Calculated properties

Task: estimate the GGA-PBEsol result for interstitial Pd (Pd_i) diffusion in hexagonal La2O3 (path: the lowest for long-range travel within one plane, charge 0) (remark: a rival form or path lies close; not checked against measurements).
Answer: migration volume ΔVm = ∂Em/∂P -3.9 Å^3, slope of migration energy vs. tensile biaxial strain in the (001) plane 20 meV/%, min. dE_m/dε over orientations (uniaxial stress ∥ [100], tensile ε > 0) -13 meV/% and highest change in migration barrier per unit tensile strain over all orientations, uniaxial stress along [100] 39 meV/%

Q: What does r²SCAN give for interstitial S (S_i) diffusion in B4 ZnO (path: the lowest for long-range travel, charge 0) (remark: a rival form or path lies close; not checked against measurements)?
A: The migration volume ΔVm = ∂Em/∂P is 0.2 Å^3, the slope of migration energy vs. tensile biaxial strain in the (001) plane is -24 meV/%, the min. dE_m/dε over orientations (uniaxial stress ∥ [100], tensile ε > 0) is -29 meV/% and the highest change in migration barrier per unit tensile strain over all orientations, uniaxial stress along [100] is 38 meV/%.

Task: estimate the r²SCAN result for Zn-vacancy-assisted migration of Zn-site Mg in zincblende ZnS (F-43m) (path: the lowest for long-range travel, charge -2) (remark: a rival form or path lies close; not checked against measurements).
Answer: migration volume ΔVm = ∂Em/∂P -3.0 Å^3, rate of change of the diffusion barrier with equibiaxial tensile strain in the (001) plane, lowest value over orientations -30 meV/%, dE_m/dε for in-plane biaxial strain, (001) plane (ε > 0 in tension, max. over orientations) 95 meV/%, min. dE_m/dε over orientations (uniaxial stress ∥ [110], tensile ε > 0) -16 meV/% and highest change in migration barrier per unit tensile strain over all orientations, uniaxial stress along [110] 68 meV/%

Task: estimate the r²SCAN result for Ar migration by the interstitial mechanism in zinc-blende GaAs (F-43m) (path: the lowest for long-range travel, charge 0) (remark: this method missed its lab check).
Answer: migration volume ΔVm = ∂Em/∂P 4.8 Å^3, rate of change of the diffusion barrier with equibiaxial tensile strain in the (001) plane, lowest value over orientations -33 meV/%, dE_m/dε for in-plane biaxial strain, (001) plane (ε > 0 in tension, max. over orientations) -21 meV/%, min. dE_m/dε over orientations (uniaxial stress ∥ [110], tensile ε > 0) -57 meV/% and highest change in migration barrier per unit tensile strain over all orientations, uniaxial stress along [110] 36 meV/%